First-principles data

## Ti₃W₂VN₆ [#38]
PBE results
volume: 10 Å³ per atom

## zinc-blende CdS [#216], +1.5% biaxial strain in the (110) plane
PBEsol results
mean electron effective mass: 0.11 electron masses
expt.: unstrained CdS (P63mc): electron mass = 0.2 m_e (at Γ)